First-principles data

r2SCAN predicts that hexagonal HfGa(11-20) surface (P-6m2) (6.2 Å thick layer) has a density of states within about 0.2 eV of the Fermi level of 0.589 states/eV per atom.
rev-vdW-DF2 predicts that a sheet of Ti2Sn2MoSe10 (C2) (2 layers) (remark: doubtful: the cells may differ in a second way, such as a distortion that only some of them made, so their differences needn't come from the stated change) has a density of states within about 0.2 eV of the Fermi level of 0.315 states/eV per atom.